Within RPBE//rev-vdW-DF2, scission of surface-bound CNH$_{2}$ into surface-bound NH$_{2}$ and a carbon adatom on the Al termination of NiAl(100) is found to have an energy barrier for the surface reaction from the adsorbed initial state of 0.41 eV.
SiH(CH$_{3}$)$_{3}$* dissociation into SiH(CH$_{3}$)$_{2}$* and CH$_{3}$* on Si-precovered Mo(110) (10.7 Si/nm²) (1.12 nm² cell) was studied in rev-vdW-DF2 (remark: this method missed its lab check on clean surfaces' barriers), where its energy barrier for the surface reaction from the adsorbed initial state equals 1.24 eV and its transition-state level on the energy profile, with the gas-phase reactant as zero equals 0.77 eV.
the reaction Ir(CH2CHCH2)3* → Ir(CH2CHCH2)2(CH2CCH2)* + H* on Ir(111) precovered with 3.7 NH per nm² (1.61 nm² cell) was studied in r2SCAN+rVV10//rev-vdW-DF2 (remark: the same calculation in rev-vdW-DF2 missed its lab check on clean surfaces' barriers; the layer rearranges into a lower form than its reference; counts from the reactant's rearranged layer; the top may be too high, as its layer is in a higher form than the reactant's; the search may have missed a lower arrangement of the layer; the barrier may be too low, as DFT didn't follow the whole path), where its energy barrier for the surface reaction from the adsorbed initial state equals 0.23 eV.
Within r2SCAN+rVV10//rev-vdW-DF2, CH$_{3}$N(CH)CH$_{3}$* dissociation to CH$_{3}$N(CH)CH$_{2}$* + H* on the RuAl(110) surface exposing both Al and Ru (remark: the same calculation in rev-vdW-DF2 missed its lab check; the slab's lower magnetic state isn't used) is found to have an energy barrier for the surface reaction from the adsorbed initial state of 0.69 eV.
Within r2SCAN+rVV10//rev-vdW-DF2, AlH$_{2}$(CH$_{3}$)(a) → AlH$_{2}$(a) + CH$_{3}$(a) at the Al-terminated Ni$_{2}$Al$_{3}$(10-11) surface (remark: the same calculation in rev-vdW-DF2 missed its lab check) is found to have an energy barrier for the surface reaction from the adsorbed initial state of 0.75 eV and a transition-state level on the energy profile, with the gas-phase reactant as zero of -1.86 eV.
the reaction Rh(cod)(Cp)* → Rh(cyclo[CH2CH2CHCHCH2CHCHCH])(Cp)* + H* on Rh(211) precovered with 11.2 H per nm² (1.78 nm² cell, cod: 1,5-cyclooctadiene) was studied in RPBE//rev-vdW-DF2 (remark: an adsorbate's ring lies on the surface, and has nearly left its metal; the barrier may be too high, as the path starts above the reactants' lowest state; the reactant is unbound in this method, so this means little), where its energy barrier for the surface reaction from the adsorbed initial state equals 1.43 eV.
Within RPBE//rev-vdW-DF2, the reaction Pt(CH3)2(CO)2* → Pt(CH3)2(CO)* + CO* on Si-terminated PtSi(011) (axes b < a < c) precovered with 17.7 Pt per nm² (1.58 nm² cell) (remark: an adsorbed state may be short-lived; it may split as it lands) is found to have an energy barrier for the surface reaction from the adsorbed initial state of 0.10 eV.
Within RPBE//rev-vdW-DF2, the reaction SiBr2I* → SiBrI* + Br* on Si/Ti-terminated C54-TiSi2(131) (axes a < b < c) is found to have an energy barrier for the surface reaction from the adsorbed initial state of 0.14 eV.
Within r2SCAN+rVV10//rev-vdW-DF2, the reaction Co(CH3C(O)CHC(CH2)O)(acac)* → Co(acac)* + CH3C(O)CHC(CH2)O* on Si-terminated CoSi2(111) (acac: acetylacetonate) (remark: the same calculation in rev-vdW-DF2 missed its lab check; the saddle has no imaginary mode on a rigid slab; the barrier may be too low, as DFT didn't follow the whole path) is found to have an energy barrier for the surface reaction from the adsorbed initial state of 0.16 eV.
Within optB88-vdW//rev-vdW-DF2, the decomposition of HCl* to Cl* and H* on the (111) surface of NiSi$_{2}$, Si-terminated and precovered with 5.2 Cl per nm² (1.15 nm² cell) (remark: the same calculation in rev-vdW-DF2 missed its lab check on clean surfaces' barriers) is found to have an energy barrier for the surface reaction from the adsorbed initial state of 0.46 eV, a reverse barrier referenced to the products adsorbed separately of 1.38 eV and a ΔΔE_TS (covered − clean, each vs. gas phase) of 0.04 eV.
the reaction Si2Cl6* → 2 SiCl3* on Ni/Si-terminated NiSi(111) precovered with 5.2 Cl per nm² (1.16 nm² cell) was studied in optB88-vdW//rev-vdW-DF2 (remark: the same calculation in rev-vdW-DF2 missed its lab check on clean surfaces' barriers; the search may have missed a lower arrangement of the layer; only an estimate, as no saddle converged), where its energy barrier for the surface reaction from the adsorbed initial state equals 2.67 eV and its transition-state level on the energy profile, with the gas-phase reactant as zero equals 2.00 eV.
Within rev-vdW-DF2, SiH$_{3}$CH$_{3}$(ads) → SiH$_{2}$CH$_{3}$(ads) + H(ads) on WSi$_{2}$(112) (tetragonal, Si termination, O precoverage 12.9 nm⁻²) (1.24 nm² cell) (remark: this method missed its lab check on clean surfaces' barriers; the surface itself rearranges; may include a further rebuilding of the surface) is found to have an energy barrier for the surface reaction from the adsorbed initial state of 1.21 eV, a reverse barrier referenced to the products adsorbed separately of 1.35 eV and a transition-state level on the energy profile, with the gas-phase reactant as zero of 0.63 eV.